At the DFT (r2SCAN) level, Ag₃Au₄In₂ [C2/m] shows an interband ε2 at 0.5 eV of 85, an interband ε2 at 0.75 eV of 27, an interband ε2 at 1 eV of 15, an interband ε2 at 1.25 eV of 12, an interband ε2 at 1.5 eV of 12 and an interband ε2 at 2 eV of 8.9.
At the DFT (r2SCAN) level, Ag15In4Ga [P4/mmm] shows an interband ε2 at 0.5 eV of 28, an interband ε2 at 0.75 eV of 26, an interband ε2 at 1 eV of 25, an interband ε2 at 1.25 eV of 20, an interband ε2 at 1.5 eV of 16 and an interband ε2 at 2 eV of 6.3.